Calculations on the etch step (*O)2SiF2 + HF(g) + MeOH(g) → (*O)SiF3 + *OH + CH3OH(g) (HF breaking the Si-O back bond, with MeOH as the proton's relay; once the site has reacted with 1 HF) on OH-functionalized amorphous SiO₂ at 4.1 OH/nm² (at the Si that starts bonded to F at 1.57, F at 1.58, O at 1.60 and O at 1.61 Å, whose 1.61 Å bond breaks, 1.45 nm² cell) with HSE06-D3(BJ)//r2SCAN+rVV10 with a CCSD(T) cluster correction (remark: not checked against measurements; one patch of a glass that a learned potential made; one site of one small amorphous model; the surface is metastable, as it has a lower form) yield a total adsorption energy of the two co-adsorbed reactants (negative for exothermic adsorption) of -1.46 eV, a reaction energy from separated reactants to separated products of -0.56 eV, an energy of reaction from infinitely separated reactants to surface-bound products prior to desorption of -1.16 eV and a desorption energy of the gas-phase product of 0.60 eV.